Simulation summary

Formula	Case	Method	Remark	⁶⁷Zn NQCC (C_Q) [MHz]
a-InGaZnO4 (cooling rate 3 K/ps)	Zn atom (bonded to 4 O; 3.31 Å from the defect) at an O vacancy (charge 0; the missing O was bonded to 1 In, 1 Ga and 2 Zn; nearest metals Zn at 1.4 Å, Zn at 1.7 Å, In at 2.3 Å, Ga at 2.7 Å and Ga at 3.1 Å)	HSE06 on r2SCAN geometries	such values missed their lab check; a learned potential made the glass; includes a lasting rearrangement of the glass	-28.4